DFT results

Q: What does PBEsol give for RbO₂F₂ in No. 12?
A: The DOS within ~0.2 eV of EF is 0.858 states/eV per atom.

Task: estimate the vdW-DF-cx result for a Sb-for-Sn substitution in alpha-SnO (with 6.25% antimony).
Answer: DOS within ~0.4 eV of EF 0.079 states/eV per atom

Q: What does HISS give for a (001) slab of ordered Hf₀.₈Zr₀.₂C in No. 87 (thickness t = 9.2 Å) (remark: doubtful)?
A: The work function φ is 4.1 eV.

Q: What does BEEF-vdW give for a Ru-for-Fe substitution in L12 FePd₃ (substituted fraction x = 1/8) (remark: doubtful)?
A: The net spin magnetic moment per cell is 32.74 μB.

Q: What does PBEsol give for Ni₂Fe₂Pd₃ in No. 8?
A: The DOS within ~0.4 eV of EF is 1.165 states/eV per atom, the spin polarisation of the electronic states near the Fermi level is -50.71 % and the max. atomic spin moment ms is 2.929 μB.

Task: estimate the PBEsol+DMFT result for Nb substituting for Ta (site 2 of 2) in 6R-TaS2 in R3m (1 in 8).
Answer: largest screened d-shell local moment in the paramagnetic phase 0.254 μB and largest instantaneous d-shell magnetic moment 1.707 μB

Task: estimate the r2SCAN result for neutral Ni on the Ti site in TiRh₂Ni in No. 123 (supercell of 32 atoms).
Answer: DOS within ~0.4 eV of EF 0.914 states/eV per atom, spin polarisation of the electronic states near the Fermi level -6.78 %, net spin magnetic moment per cell 9.638 μB and max. atomic spin moment ms 1.055 μB

Q: What does PBEsol give for a (110) slab of rock-salt SrS (thickness t = 4.2 Å)?
A: The surface energy per unit area is 0.7 J/m2.